C15H23AlSi (space group P-1) / r2SCAN+rVV10 / energy of formation -0.09 eV/atom
Ba3As4O (space group P2_1/c, No. 14) / r2SCAN+rVV10 / energy above hull 4 meV/atom / cohesive energy 4.19 eV/atom / density 5.34 g/cm³
CoNiPd4 (space group Cmmm, No. 65) / r2SCAN+SOC / orbital moments (spins along b, Co) 0.086 μB / orbital moments (spins along b, Ni) 0.073 μB / orbital moments (spins along a, Co) 0.084 μB / orbital moments (spins along a, Ni) 0.077 μB
KHg5Cl11 (space group C2/m, No. 12) / r2SCAN+rVV10 / electrons per atom (filled shells, K 3p) 6.0 / band centre from the valence band top (filled shells, K 3p) -11.70 eV / electrons per atom (filled shells, Hg 5d) 9.9 / band centre from the valence band top (filled shells, Hg 5d) -5.30 eV / electrons per atom (filled shells, Cl 3p) 5.6 / band centre from the valence band top (filled shells, Cl 3p) -1.58 eV
Li2GdScF8 (space group I-4) / r²SCAN / hole mass (in the ab plane) 18 m_e / hole mass (along c) 16 m_e
La4Pd3Cu (space group Pmm2, No. 25) / r²SCAN / unscreened plasma energy of free electrons 4.16 eV / least unscreened plasma energy over polarisations 3.49 eV / lowest plasmon 10.82 eV / plasmonic quality −ε1/ε2 at 633 nm 0.13 / sunlight absorbed by an opaque piece 44 % / daylight through a 10 nm film 34 %
RbAg2(CO3)2 (space group P-1, No. 2) / r²SCAN / reflectance (450 nm) 6 % / reflectance (550 nm) 5 % / reflectance (633 nm) 6 % / reflectance (650 nm) 6 %
ordered Hf0.5Ti0.5NiCuGa (space group P-4m2, No. 115) / r²SCAN / field gradient Vzz (Hf) -2.46 ×10²¹ V/m² / field gradient's asymmetry (Hf) 0.00 / quadrupole coupling size (Hf) 201 MHz / highest NQR line (Hf) 43.0 MHz / field gradient Vzz (Ti) 0.92 ×10²¹ V/m² / field gradient's asymmetry (Ti) 0.00